Calculated properties

Within r2SCAN ΔSCF on r2SCAN+rVV10 geometries, a surface Cu atom (bonded to 8 Cu, and to Cl of the adsorbate; 0.1 Å above the adsorbate-free surface's top heavy atom; one of 3 alike) beside reacted HCl (split into Cl (on Cu) and H (on Cu)) on clean Cu(100) surface (at a coverage of 0.99/nm²) (remark: other products may be lower) is found to have a Cu 2p3/2 core-level binding energy relative to EF (calibrated against one experimental peak) of 932.49 eV, a ΔBE(Cu 2p3/2) vs. the substrate peak of -0.31 eV, a Cu 2p3/2 XPS shift due to initial-state effects, measured from the substrate's own peak of -0.59 eV and a relaxation contribution to the Cu 2p3/2 chemical shift with respect to the substrate peak of 0.28 eV.